crystal; symmetry; system; method; calculated band gap [eV]
HfCoSi (110); F-43m; 6.1 Å film; PBEsol; 0.00